At the HSE06 with spin-orbit coupling level, AgZn2GaTe4 [I-42m] shows a computed E_gap of 1.39 eV.

According to r2SCAN, ZnScGaTiO6 [P-1] has an ε_∞ (r2SCAN) of 4.36.

According to r2SCAN+rVV10, CsAgI2 [P4/nmm] has an enthalpy of formation of -1.03 eV/atom.

According to r2SCAN, the Ti6O7N3 (110) surface [Cm] has a surface energy γ of 0.99 J/m².

At the r2SCAN+rVV10 level, InGa3Te4 [R3m] shows a modulus of elasticity in shear of 16 GPa and a tensile modulus of 39 GPa.

At the r2SCAN level, Ge2NF [I-42d] shows a computed E_gap of 0.00 eV.

According to band alignment in G0W0 (on r2SCAN's bands), the BaMgO2 (10-12) surface [P3121] (remark: about 1.5 eV more on a face of like energy) has a G0W0 ionization potential of the most stable surface of 5.25 eV and an electron affinity χ at the G_0W_0 level of -0.24 eV.

At the RPBE level, the (010) surface of Hf4Zr2Sn3N4 [Pmm2] (slab: large) shows a RPBE adsorption energy of H of 0.35 eV.

According to HSE06, Li12OsMo5O24 [P1] has a computed minimum vertical gap between the valence and conduction bands of 3.24 eV, a computed E_g (with SOC) of 2.56 eV, a density ρ of 3.36 g/cc and a formation energy ΔE_cp relative to the most competing phases of 9 meV per atom.

According to r2SCAN+U+rVV10, the monoclinic copper(II) oxide (101) surface [C2/c] has a surface energy γ of 1.64 J/m².

According to HSE06, InBAs2 [I-42d] has a computed minimum vertical gap between the valence and conduction bands of 1.33 eV and a computed E_g (with SOC) of 1.21 eV.

At the HSE06 level, Cs6Ta5NbBrF35 [P1] shows a computed E_gap of 4.96 eV.